Relaxed structures from a DFT study of Fe on In's site at the In core of the 90° Shockley partial in InP (F-43m)

They can include metastable forms and reference structures, such as a clean host or a free molecule. Learned potentials proposed many of the starting structures, and made any amorphous part.

The defect in the dipole's cell (FeIn287P288, charge +2, net moment 5 μB), relaxed in r2SCAN:
576
Lattice="20.4103 -20.5032 0.021 22.9027 20.5032 -0.0398 0 0 16.707" pbc="T T T"
In 23.619 -16.656 0.017
P 11.415 -10.678 0.023
In 8.961 -6.369 0.016
In 30.702 -6.425 0.018
P 30.782 -3.86 0.004
P 37.698 -3.927 -0.003
P 8.878 -3.801 0.018
In 3.969 -2.984 0.012
In 1.126 0.428 0.01
Fe 15.194 0.715 0.026
P 36.882 2.933 -0.007
P 17.419 6.421 -0.006
P 24.594 6.421 -0.012
P 31.879 6.355 0.037
In 34.304 7.24 -0.007
In 19.818 7.27 -0.013
In 27.017 7.266 -0.004
P 12.652 9.798 -0.016
P 19.834 9.822 -0.002
P 27.054 9.828 -0.008
In 15.045 10.637 0.027
In 22.232 10.688 -0.013
In 29.474 10.683 0.007
P 22.184 13.247 -0.017
P 29.45 13.251 -0.013
In 17.396 14.03 -0.007
In 24.589 14.101 -0.021
P 24.463 16.658 -0.036
In 19.645 17.494 -0.032
P 3.559 -0.444 0.083
In 8.3 0.425 0.062
In 31.862 3.775 0.11
P 15.008 13.182 0.084
In 33.187 -3.085 0.285
P 33.936 -0.615 0.9
P 36.009 -0.629 1.741
In 11.698 0.647 1.824
P 12.738 -3.755 1.948
In 12.665 -6.341 2.035
In 15.237 -2.933 2.026
P 30.043 -0.497 1.999
P 15.674 -0.386 1.988
P 22.931 -0.431 2.044
In 18.136 0.432 2.031
In 25.376 0.447 1.982
In 40.864 0.446 2.044
P 11.409 3.129 2.042
In 6.753 3.905 2.045
In 9.052 7.304 2.03
P 17.632 -17.51 2.092
In 20.041 -16.649 2.1
P 19.914 -14.096 2.095
P 27.082 -14.057 2.072
In 15.029 -13.277 2.099
In 22.318 -13.241 2.094
P 15.036 -10.695 2.093
P 22.285 -10.684 2.086
P 29.447 -10.665 2.075
In 31.858 -9.888 2.083
In 10.21 -9.784 2.115
In 17.462 -9.832 2.093
In 24.682 -9.819 2.086
P 31.846 -7.354 2.087
P 17.517 -7.261 2.092
P 24.719 -7.264 2.079
P 10.224 -7.194 2.104
In 19.945 -6.411 2.084
In 27.117 -6.416 2.079
P 27.223 -3.86 2.067
P 5.234 -3.817 2.11
P 20.095 -3.85 2.083
In 36.517 -3.141 2.1
In 22.521 -2.973 2.069
In 29.621 -3.037 2.087
In 7.652 -2.923 2.139
In 4.818 0.433 2.137
P 4.401 2.974 2.078
P 18.472 2.979 2.059
P 25.696 2.992 2.055
In 35.545 3.713 2.079
In 28.155 3.822 2.067
In 13.821 3.928 2.064
In 20.878 3.852 2.063
P 35.507 6.311 2.069
P 20.993 6.407 2.076
P 28.236 6.389 2.078
P 13.84 6.459 2.072
In 30.671 7.23 2.13
In 16.245 7.269 2.083
In 23.398 7.279 2.076
P 16.244 9.809 2.109
P 23.434 9.838 2.078
P 30.7 9.812 2.095
In 18.637 10.664 2.087
In 25.846 10.696 2.078
P 18.588 13.215 2.09
P 25.815 13.259 2.071
In 20.975 14.087 2.074
In 28.231 14.122 2.077
P 20.845 16.642 2.057
In 23.232 17.51 2.051
P 22.865 20.058 2.057
In 34.227 -6.534 2.219
P 33.031 2.882 2.248
P 7.295 -0.374 2.257
P 34.167 -3.998 2.407
In 32.349 0.414 2.645
P 12.366 -0.486 3.978
In 28.822 0.427 4.032
In 37.093 0.425 3.992
In 11.605 -2.972 4.103
P 26.434 -0.439 4.12
P 39.576 -0.438 4.06
In 21.736 0.438 4.134
P 14.937 3.007 4.146
P 22.059 2.986 4.148
P 36.853 2.967 4.148
In 39.293 3.834 4.132
In 24.487 3.854 4.143
P 10.25 6.518 4.125
P 24.449 16.651 4.144
In 19.645 17.526 4.133
P 21.238 -17.522 4.186
In 23.633 -16.66 4.191
P 16.277 -14.109 4.181
P 23.509 -14.107 4.183
In 18.697 -13.25 4.181
In 25.897 -13.244 4.178
P 11.419 -10.689 4.195
P 18.676 -10.689 4.176
P 25.853 -10.695 4.173
In 28.246 -9.86 4.167
In 13.834 -9.788 4.174
In 21.09 -9.834 4.174
P 21.139 -7.275 4.167
P 28.247 -7.322 4.169
P 13.862 -7.199 4.154
In 30.66 -6.588 4.182
In 16.306 -6.366 4.165
In 23.544 -6.404 4.166
In 9.021 -6.272 4.197
P 30.64 -4.066 4.16
P 37.709 -3.902 4.201
P 16.413 -3.788 4.154
P 23.682 -3.848 4.156
P 9.048 -3.658 4.205
In 3.949 -2.99 4.189
In 18.888 -2.971 4.156
In 26.088 -2.985 4.153
P 3.586 -0.442 4.192
P 19.277 -0.427 4.151
In 1.165 0.433 4.161
In 14.736 0.465 4.186
P 29.35 2.946 4.178
P 7.869 3.104 4.16
In 17.338 3.858 4.153
In 10.228 3.996 4.164
P 31.875 6.346 4.242
P 17.409 6.406 4.173
P 24.604 6.416 4.157
In 34.307 7.225 4.164
In 12.655 7.302 4.157
In 19.809 7.262 4.164
In 27.026 7.275 4.162
P 12.644 9.835 4.166
P 19.83 9.813 4.172
P 27.073 9.844 4.162
In 15.054 10.623 4.205
In 22.227 10.682 4.166
In 29.496 10.718 4.175
P 22.18 13.239 4.161
P 29.502 13.302 4.161
In 17.398 14.047 4.184
In 24.582 14.095 4.157
In 31.847 3.767 4.331
P 15.029 13.159 4.26
In 8.353 0.593 4.415
In 32.926 -3.122 4.485
P 32.249 -0.633 5.124
In 10.844 0.624 5.684
P 30.168 -0.631 5.943
P 36.128 -0.502 6.137
In 40.833 0.432 6.15
P 17.523 -7.25 6.242
In 19.95 -6.406 6.25
P 20.094 -3.846 6.234
In 29.582 -3.125 6.234
In 22.521 -2.975 6.242
P 22.908 -0.432 6.225
In 25.329 0.46 6.226
P 18.477 2.978 6.248
P 25.673 3.002 6.241
P 11.428 3.064 6.188
In 20.891 3.848 6.241
In 13.799 3.914 6.216
In 28.118 3.851 6.237
P 13.834 6.45 6.237
In 9.056 7.304 6.231
In 23.402 7.27 6.246
P 25.805 13.241 6.244
In 20.978 14.097 6.246
In 28.218 14.097 6.244
P 20.842 16.656 6.225
In 23.231 17.523 6.229
P 22.871 20.074 6.2
P 17.607 -17.52 6.264
In 20.024 -16.663 6.271
P 19.904 -14.105 6.272
P 27.083 -14.058 6.282
In 22.31 -13.251 6.271
In 15.073 -13.233 6.27
P 15.053 -10.664 6.258
P 22.277 -10.693 6.266
P 29.448 -10.661 6.261
In 31.855 -9.868 6.282
In 10.213 -9.788 6.283
In 17.477 -9.816 6.259
In 24.674 -9.828 6.259
P 24.706 -7.275 6.257
P 31.847 -7.331 6.293
P 10.228 -7.197 6.281
In 27.106 -6.444 6.26
In 12.668 -6.337 6.266
P 27.187 -3.892 6.254
P 5.206 -3.849 6.269
P 12.738 -3.745 6.276
In 15.24 -2.953 6.281
In 36.511 -3.048 6.273
In 7.613 -2.943 6.278
In 4.658 0.43 6.326
In 18.142 0.435 6.273
P 4.387 2.982 6.271
In 35.64 3.838 6.279
In 6.747 3.9 6.274
P 20.994 6.404 6.251
P 28.224 6.411 6.258
P 35.556 6.398 6.254
In 16.237 7.266 6.263
In 30.657 7.256 6.305
P 16.244 9.808 6.293
P 23.432 9.828 6.252
P 30.696 9.831 6.27
In 18.64 10.657 6.261
In 25.844 10.68 6.251
P 18.598 13.205 6.263
In 34.239 -6.523 6.363
P 7.045 -0.439 6.367
P 15.668 -0.404 6.373
P 33.218 2.937 6.429
P 34.192 -3.982 6.481
In 33.846 0.462 6.818
P 10.696 -0.428 8.073
P 26.622 -0.428 8.241
In 29.116 0.436 8.182
In 37.369 0.401 8.17
P 25.873 -10.649 8.35
In 28.272 -9.804 8.346
P 21.134 -7.263 8.344
P 13.894 -7.245 8.332
In 16.333 -6.411 8.343
In 23.544 -6.398 8.344
P 16.477 -3.85 8.333
P 23.687 -3.836 8.333
In 18.927 -2.998 8.335
In 26.096 -2.957 8.333
In 11.29 -2.944 8.278
P 19.348 -0.46 8.319
P 39.76 -0.452 8.284
In 21.76 0.443 8.314
P 36.882 2.933 8.346
P 7.939 2.991 8.339
P 22.065 2.989 8.332
P 29.382 2.976 8.304
P 14.953 3.139 8.338
In 39.297 3.848 8.327
In 10.28 3.929 8.28
In 17.373 3.901 8.338
In 24.486 3.868 8.332
P 24.595 6.422 8.341
P 10.254 6.464 8.307
In 34.304 7.238 8.347
In 12.652 7.277 8.328
In 19.828 7.282 8.342
In 27.018 7.265 8.35
P 12.65 9.809 8.338
P 27.053 9.827 8.346
In 22.236 10.693 8.341
P 29.445 13.246 8.341
P 22.185 13.25 8.337
In 17.397 14.032 8.346
In 24.59 14.102 8.333
P 24.462 16.659 8.318
In 19.646 17.495 8.322
P 21.224 -17.522 8.363
In 23.615 -16.655 8.373
P 16.282 -14.096 8.364
P 23.511 -14.098 8.362
In 18.7 -13.24 8.362
In 25.889 -13.196 8.354
P 11.415 -10.68 8.377
P 18.673 -10.676 8.353
In 13.841 -9.819 8.354
In 21.088 -9.825 8.352
P 28.302 -7.254 8.35
In 8.956 -6.379 8.371
In 30.704 -6.427 8.371
P 30.783 -3.862 8.357
P 37.699 -3.925 8.351
P 8.866 -3.812 8.375
In 3.968 -2.984 8.367
P 3.557 -0.443 8.437
In 1.124 0.428 8.364
In 8.246 0.432 8.428
P 17.428 6.44 8.35
P 31.878 6.354 8.39
P 19.838 9.831 8.352
In 15.046 10.641 8.382
In 29.473 10.679 8.361
P 15.009 13.185 8.438
In 14.645 0.634 8.482
In 31.862 3.775 8.462
In 33.187 -3.085 8.638
P 33.936 -0.615 9.253
In 11.946 0.634 9.995
P 36.009 -0.628 10.095
P 12.744 -3.748 10.299
In 25.383 0.448 10.332
P 17.632 -17.509 10.446
P 19.914 -14.094 10.448
P 27.082 -14.057 10.427
In 22.318 -13.24 10.449
P 15.036 -10.696 10.448
P 22.284 -10.683 10.439
P 29.447 -10.664 10.429
In 31.858 -9.887 10.441
In 17.462 -9.833 10.446
In 24.681 -9.817 10.44
P 31.846 -7.353 10.443
P 17.517 -7.262 10.445
P 24.718 -7.262 10.432
In 19.945 -6.413 10.436
In 27.116 -6.415 10.433
In 12.668 -6.336 10.39
P 20.096 -3.85 10.434
P 27.222 -3.857 10.42
In 15.258 -2.972 10.401
In 22.522 -2.972 10.421
In 29.62 -3.037 10.44
P 15.84 -0.457 10.445
P 30.041 -0.496 10.351
P 22.94 -0.43 10.391
In 18.25 0.439 10.414
In 40.865 0.447 10.399
P 4.397 2.974 10.433
P 18.492 2.986 10.424
P 25.699 2.994 10.409
P 11.42 3.088 10.385
In 35.544 3.713 10.432
In 28.158 3.823 10.421
In 6.75 3.904 10.402
In 20.898 3.859 10.423
In 13.788 3.978 10.434
P 35.506 6.311 10.423
P 20.999 6.412 10.431
P 28.237 6.39 10.432
P 13.84 6.498 10.435
In 9.053 7.305 10.384
In 16.251 7.279 10.443
In 23.403 7.283 10.431
P 23.436 9.841 10.432
P 30.702 9.813 10.449
In 18.64 10.67 10.442
In 25.847 10.697 10.433
P 18.59 13.22 10.444
P 25.815 13.259 10.425
In 20.977 14.089 10.428
In 28.23 14.121 10.432
P 20.846 16.645 10.411
In 23.233 17.512 10.406
P 22.867 20.06 10.414
In 20.04 -16.648 10.454
In 15.029 -13.277 10.453
In 10.211 -9.782 10.47
P 10.227 -7.192 10.458
P 5.232 -3.819 10.464
In 36.517 -3.14 10.454
In 7.651 -2.926 10.499
In 4.808 0.433 10.498
In 30.672 7.231 10.484
P 16.248 9.818 10.464
In 34.227 -6.533 10.573
P 7.279 -0.379 10.627
P 33.03 2.882 10.601
P 34.168 -3.997 10.761
In 32.347 0.414 10.997
P 12.379 -0.459 12.273
In 37.093 0.425 12.346
P 39.576 -0.438 12.413
In 28.822 0.428 12.386
P 21.238 -17.521 12.541
In 23.633 -16.66 12.547
P 16.277 -14.109 12.535
P 23.509 -14.107 12.537
In 18.696 -13.25 12.535
In 25.897 -13.244 12.532
P 11.419 -10.688 12.55
P 18.676 -10.688 12.53
P 25.853 -10.695 12.527
In 28.245 -9.86 12.521
In 13.833 -9.785 12.528
In 21.089 -9.833 12.528
P 21.138 -7.273 12.521
P 28.246 -7.322 12.523
P 13.862 -7.197 12.509
In 30.66 -6.587 12.537
In 16.31 -6.377 12.528
In 23.543 -6.403 12.519
In 9.027 -6.263 12.55
P 30.639 -4.065 12.514
P 16.427 -3.805 12.53
P 23.682 -3.846 12.51
In 3.949 -2.991 12.544
In 18.899 -2.977 12.514
In 26.088 -2.983 12.507
In 11.625 -2.933 12.455
P 19.34 -0.44 12.533
P 26.433 -0.436 12.475
In 1.166 0.433 12.52
In 21.78 0.44 12.499
P 29.35 2.947 12.532
P 14.937 2.991 12.478
P 22.069 2.989 12.509
P 36.853 2.968 12.502
P 7.876 3.096 12.51
In 39.293 3.834 12.486
In 17.332 3.852 12.515
In 24.494 3.858 12.5
In 10.238 3.985 12.489
P 17.411 6.402 12.527
P 24.608 6.419 12.513
P 10.252 6.511 12.474
In 34.308 7.226 12.518
In 12.654 7.305 12.528
In 19.81 7.261 12.52
In 27.03 7.278 12.516
P 12.643 9.837 12.528
P 19.831 9.813 12.525
P 27.076 9.847 12.517
In 22.227 10.683 12.521
In 29.498 10.722 12.529
P 22.181 13.239 12.515
P 29.507 13.306 12.514
In 17.399 14.048 12.539
In 24.583 14.095 12.511
P 24.45 16.651 12.498
In 19.644 17.526 12.487
P 37.709 -3.901 12.555
P 9.062 -3.65 12.557
P 3.587 -0.442 12.557
In 14.754 0.437 12.561
P 31.875 6.347 12.596
In 15.053 10.625 12.56
P 15.029 13.16 12.614
In 31.847 3.768 12.684
In 32.925 -3.121 12.839
In 8.366 0.585 12.771
P 32.248 -0.633 13.477
In 10.88 0.647 13.998
P 30.168 -0.63 14.297
P 36.128 -0.502 14.49
In 40.832 0.432 14.504
P 11.43 3.081 14.529
P 17.608 -17.52 14.618
In 20.024 -16.663 14.625
P 19.903 -14.105 14.626
P 27.084 -14.062 14.634
In 22.309 -13.251 14.625
In 15.072 -13.232 14.624
P 15.053 -10.664 14.612
P 22.277 -10.693 14.619
P 29.449 -10.665 14.613
In 31.854 -9.867 14.641
In 10.215 -9.782 14.637
In 17.478 -9.818 14.616
In 24.673 -9.827 14.612
P 17.526 -7.254 14.605
P 24.705 -7.274 14.61
P 31.846 -7.331 14.649
P 10.232 -7.191 14.634
In 19.952 -6.408 14.607
In 27.106 -6.444 14.613
In 12.67 -6.322 14.619
P 27.187 -3.892 14.607
P 5.211 -3.848 14.623
P 20.099 -3.849 14.595
P 12.746 -3.729 14.63
In 29.581 -3.124 14.587
In 22.524 -2.975 14.599
In 36.51 -3.049 14.627
In 7.62 -2.945 14.626
In 15.25 -2.929 14.647
P 22.922 -0.433 14.599
In 18.146 0.424 14.623
In 25.338 0.461 14.588
P 4.393 2.98 14.624
P 18.471 2.974 14.607
P 25.676 3.004 14.599
In 20.88 3.846 14.598
In 35.639 3.838 14.632
In 6.755 3.896 14.623
In 13.82 3.872 14.569
In 28.121 3.853 14.592
P 13.841 6.419 14.594
P 20.995 6.402 14.605
P 28.226 6.413 14.613
P 35.556 6.398 14.608
In 9.058 7.3 14.579
In 16.234 7.262 14.616
In 23.401 7.27 14.601
P 16.243 9.804 14.646
P 23.432 9.828 14.606
P 30.698 9.834 14.624
In 18.639 10.654 14.615
In 25.845 10.681 14.605
P 18.597 13.203 14.617
P 25.807 13.242 14.598
In 20.977 14.096 14.6
In 28.22 14.098 14.597
P 20.842 16.654 14.579
In 23.23 17.522 14.583
P 22.869 20.073 14.555
In 34.238 -6.523 14.717
P 7.063 -0.441 14.73
In 4.673 0.428 14.686
In 30.659 7.259 14.659
P 34.192 -3.981 14.835
P 15.689 -0.389 14.751
P 33.217 2.937 14.783
In 33.845 0.462 15.172
P 10.799 -0.387 16.439
In 29.118 0.436 16.538
In 37.368 0.401 16.523
In 11.304 -2.926 16.637
P 39.758 -0.453 16.638
P 26.625 -0.429 16.603
In 10.273 3.935 16.615
P 21.226 -17.523 16.716
P 16.282 -14.097 16.717
P 23.511 -14.099 16.714
In 18.701 -13.241 16.716
In 25.889 -13.197 16.705
P 18.674 -10.678 16.709
P 25.872 -10.65 16.702
In 13.841 -9.816 16.706
In 21.088 -9.826 16.707
In 28.271 -9.807 16.698
P 21.136 -7.264 16.701
P 28.302 -7.256 16.703
P 13.893 -7.241 16.683
In 16.331 -6.405 16.7
In 23.545 -6.399 16.7
P 16.478 -3.843 16.694
P 23.689 -3.837 16.69
In 18.929 -2.992 16.691
In 26.097 -2.958 16.688
P 19.338 -0.455 16.687
In 21.748 0.441 16.678
P 7.943 2.984 16.691
P 14.928 3.002 16.685
P 22.06 2.987 16.686
P 29.383 2.976 16.659
In 39.297 3.847 16.681
In 17.316 3.879 16.686
In 24.48 3.867 16.686
P 10.256 6.467 16.66
In 12.66 7.263 16.676
